First-principles data

r²SCAN run on thorium oxide selenide (No. 129) finished: net spin moment = 0.0 μB/atom
r²SCAN run on FeRuP (iron ruthenium phosphide) (No. 62) finished: net spin moment = 0.0 μB/atom